Simulation summary

At the LDA level, a two-dimensional structure of YBiSSe₂ [R3m] (1 monolayer) shows a formation energy of -1.2 eV per atom.
According to PBEsol, an Al substitutional on Ge (site 2 of 4) in Ge₄Si₃C [R3m] (substituted fraction x = 1/16) has a lattice constant a of 3.763 Å, a lattice constant c of 37.39 Å, a mean distance from the doped site to its 4 nearest neighbours of 2.373 Å and a change in volume per atom of 0.239 %.
At the PBE level, anti-ThCr2Si2-type Ce₂BiO₂ (101) (film thickness 3.9 Å) shows a magnetic moment of 0.2 μB per atom.
According to MACE-MPA-0 (machine-learned potential), Al₄As₃PO₁₆ [I4̄] has an elastic constant C44 of 16.01 GPa, a highest zone-centre vibration of the computed cell of 1098 cm⁻¹, an energy of mixing from AlAsO4 and AlPO4 in the I-4 structure of 1.017 meV/atom, a Poisson's ratio (Hill average) of 0.170, a longitudinal speed of sound in a polycrystal of 4.414 km/s and a transverse speed of sound in a polycrystal of 2.784 km/s.